Within transition-state theory on rev-vdW-DF2//r2SCAN+rVV10, the reaction SiMe2(nOct)(NMe2) → C12H28NSi* + H* (by C-H scission; SiMe2(nOct)(NMe2) = (dimethylamino)dimethyl(octyl)silane) on pristine Cu(111) (1.48 nm² supercell, gas pressure 10 Pa) (remark: this method missed its lab check on sticking probabilities; assumes that the H is carried off; crowded by its periodic images) is found to have a log10 of the net rate per site in s⁻¹, ignoring competing reactions (150 °C) of -1.8, a log10 of the net rate per site in s⁻¹, ignoring competing reactions (250 °C) of -2.2, a log10 of the net rate per site in s⁻¹, ignoring competing reactions (350 °C) of -2.6 and a log10 of the net rate per site in s⁻¹, ignoring competing reactions (450 °C) of -2.8.

Within transition-state theory on rev-vdW-DF2//r2SCAN+rVV10, the reaction MoOF4 → MoOF3* + F* on amorphous MoO3 with 4.1 OH per nm² (a model of molybdenum's native oxide) (1.46 nm² cell, gas at 10 Pa) (remark: this method missed its lab check on sticking probabilities; from a constrained structure, not a true saddle; one patch of a glass that a learned potential made; the product can fall back, so it assumes a further step that takes 1 s; with estimated vibrations) is found to have a log10 of the net rate per site in s⁻¹, ignoring competing reactions (150 °C) of -7.6, a log10 of the net rate per site in s⁻¹, ignoring competing reactions (250 °C) of -8.6, a log10 of the net rate per site in s⁻¹, ignoring competing reactions (350 °C) of -9.3 and a log10 of the net rate per site in s⁻¹, ignoring competing reactions (450 °C) of -9.8.

Within transition-state theory on HSE06-D3(BJ)//r2SCAN+rVV10, the reaction N-H* + Ru(EtCp)2 → N-Ru(EtCp)* + EtCpH (Ru(EtCp)2 = bis(ethylcyclopentadienyl)ruthenium) at a full inhibitor layer of CF3COOH (bound by CF3COOH + NH2* → C2O2F3* + NH3; 3.4 per nm²) on a-Si3N4 with 4.3 NH2/nm² and 4.3 NH/nm² (1.16 nm² supercell, gas pressure 10 Pa) (remark: not checked against measurements; its edge-sharing tetrahedra may be unusually reactive; one patch of a glass that a learned potential made; the slab has a lower form; with estimated vibrations) is found to have a log10 of the net rate per site in s⁻¹, ignoring competing reactions (150 °C) of -46.7, a log10 of the net rate per site in s⁻¹, ignoring competing reactions (250 °C) of -38.1 and a log10 of the net rate per site in s⁻¹, ignoring competing reactions (350 °C) of -32.2.

The reaction [S]* + HfCl4 → Cl* + [S]HfCl3* at a full inhibitor layer of benzenethiol (bound by PhSH → C6H5* + S* + ½ H2; 2.0 per nm²) on bare W(110) (1.48 nm² cell, gas at 10 Pa) was studied in transition-state theory on r2SCAN+rVV10 (remark: not checked against measurements; the product can fall back, so it assumes a further step that takes 1 s; with estimated vibrations), where its log10 of the net rate per site in s⁻¹, ignoring competing reactions (150 °C) equals -0.3, its log10 of the net rate per site in s⁻¹, ignoring competing reactions (250 °C) equals -2.3 and its log10 of the net rate per site in s⁻¹, ignoring competing reactions (350 °C) equals -4.1.